Crystal, Space group, System, Method, Remark, Result
single Pd adatom on 1 ML pseudomorphic Pd/Cu(100), -, -, r²SCAN+rVV10, the added element's arrangement is assumed, "d_min(adatom–Pd) at the saddle point of the lowest-energy hopping path 2.55 Å; h_TS of the easiest hop (zero at the clean surface's outermost atom) 2.00 Å; atoms-in-molecules (AIM) charge at the saddle point of the minimum-barrier hop 0.00 e; abs(μ_spin) on the adatom (Hirshfeld, easiest-hop saddle) 0.00 Bohr magnetons"
amorphous In-Ga-Zn oxide (In:Ga:Zn = 1:2:1), -, "O atom (bonded to 2 In and 1 Ga; 2.58 Å from the defect) at interstitial H (charge +1; as a hydroxyl; nearest metals Ga at 2.4 Å, Ga at 2.5 Å, In at 2.6 Å, Ga at 2.7 Å and In at 3.0 Å)", LAK on r²SCAN geometries, such values missed their lab check; a learned potential made the glass, nuclear quadrupole coupling constant C_Q of ¹⁷O 3.80 MHz
Cr adatom defect on a suspended 1T-HfS2 monolayer, -, -, rev-vdW-DF2, depends on the cell's size; such values missed their lab check, transition level ε(−/2−) measured from the VBM 1.66 eV; transition level ε(−/2−) measured down from the CBM -0.44 eV; vacuum-referenced (-1/-2) charge transition level -4.86 eV
H interstitial in an amorphous In-Sn mixed oxide (In:Sn = 9:1 by moles of metal), -, "charge +1, hydroxyl O bonded to Sn at 2.15 Å and In at 2.16 and 2.34 Å, next O at 1.52 Å from H", r2SCAN, a learned potential made the glass; this method's wavenumbers just missed their lab check, calculated harmonic O-H stretch frequency 2505 cm-1; length of the O–H bond 1.028 Å; net charge on H by Bader partitioning 0.64 e
bare hexagonal La2O3(0001), -, "band of the antisymmetric La-O stretch of O bonded to Hf and three La (one mode per cell) at the reacting site after the step HfCl4 → HfCl3* + Cl*, 1.2 nm² cell", PBEsol, "not checked against measurements; other bonds also changed, which the equation doesn't show; the product may have lower forms; less sure, as it couples to atoms that were held; rough, from few k-points", "I_IR per cell (in-plane, x + y) 280 km/mol"
C, Fd-3m, "B on C's site next to S on C's site, in its lowest form at each charge", r2SCAN, -, "trace of the relaxation volume tensor for q = -1, E_F at the VBM 10.4 Å3; relaxation volume for q = -1, E_F at the CBM 9.6 Å3; min. slope of formation energy vs. (001) biaxial tensile strain across orientational variants of the defect, q = -1, E_F = VBM -826 meV/%; maximum dE_f/dε over defect orientations for biaxial tensile strain in the (001) plane, q = -1, E_F at the VBM -374 meV/%; lowest slope of formation energy vs. tensile strain among defect orientations, uniaxial stress along [110], charge -1, Fermi level at the valence band maximum -654 meV/%; max. dE_f/dε over orientations (uniaxial stress ∥ [110], tensile ε > 0, q = -1, E_F = E_VBM) -161 meV/%"
bare (110) face of InAs, -, "surface As atom (bonded to H and 3 In; 0.4 Å below the adsorbate-free surface's top heavy atom) beside the adsorbed product of the step NH3 → NH2* + H* (NH3 dissociates at a bond to H), adsorbate coverage of 0.64 per nm²", r²SCAN on r²SCAN+rVV10 geometries, the product may have lower forms, "Bader charge on As in the ground state -0.34 e; As Bader charge (core-hole state, incl. hole charge) -0.39 e"
interstitial-type Ag defect near the boundary of non-crystalline HfO2 on non-crystalline InGaZn4O7, -, "3.7 Å inward from interface 2 in amorphous InGaZn4O7, bonded to 4 O at q = +5 and to 3 O + 3 Zn at q = +1", TASK, one site in one model; the glass itself may hold the carrier; includes a wider rearrangement of the stack; involves a charge at which the stack's own anions bond to each other; the defect moves or rebonds away from this site; not converged with the cell's size; its depth differs with its charge, +5/+3 CTL referenced to the VBM of amorphous InGaZn4O7 0.03 eV
rutile TiO2 with 1 Y for Ti and 1 Cl for O in 16 formula units, -, "lowest arrangement found, stress-free, space group Cm, the ideal rutile cell's axes a ≤ b", PBEsol on r²SCAN+rVV10 geometries, not checked against measurements; the rutile cell can't hold a distortion that may lower it, mean Born effective charge Z*_aa of Ti 5.61 e; mean Born effective charge Z*_bb of Ti 5.61 e; average Born effective charge of Ti along the c axis 7.04 e; mean Born effective charge Z*_aa of Y 4.16 e; mean Born effective charge Z*_bb of Y 4.16 e; average Born effective charge of Y along the c axis 5.15 e
amorphous In-Ga-Zn oxide (In:Ga:Zn = 1:3:6), -, "Zn atom (bonded to 4 O; 2.86 Å from the defect) at an O vacancy (charge +2; the missing O was bonded to 4 Zn; nearest metals Zn at 2.1 Å, Zn at 2.6 Å, Zn at 2.8 Å, Zn at 2.9 Å and Ga at 3.5 Å)", HSE06 on r²SCAN geometries, such values missed their lab check; a learned potential made the glass, nuclear quadrupole coupling constant C_Q of ⁶⁷Zn 35.8 MHz
aminated (001) surface of monoclinic HfO2 with 3.8 bridging NH2 and 3.8 bridging OH groups per nm², -, "O atom (in C5HF6O2; bonded to C, and to Hf of the surface) of reacted hexafluoroacetylacetone (enol) (split into C5HF6O2 (on Hf) and H (on O)), adsorbate coverage of 0.95 per nm²", r²SCAN ΔSCF on r²SCAN+rVV10 geometries, "its lab check passed, but had no case like this; the surface is metastable, as it has a lower form; other products may be lower", "O 1s binding energy (referenced to the vacuum level of the adsorbate-free surface, calibrated to one measured line) 536.40 eV; O 1s binding energy shift relative to the substrate peak 1.69 eV; O 1s initial-state shift vs. the substrate line 0.98 eV; O 1s final-state shift vs. the substrate line 0.71 eV"
clean (110) facet of NiAl, -, "ordered monolayer of the thiol C8H18S (R-SH → RS* + ½ H2, R = octyl), Γ = 3.46 molecules nm⁻², 2/cell", rev-vdW-DF2, this kind of calculation missed its lab check, "height of the monolayer's topmost atom above that of the uncoated surface, excluding hydrogen atoms 7.7 Å"